First-principles data

La2MgHf (space group P4/mmm) was studied in DFT-r2SCAN, where its ε$_2$^inter(3 eV) equals 9.7 and its ε$_2$^inter(5 eV) equals 4.5.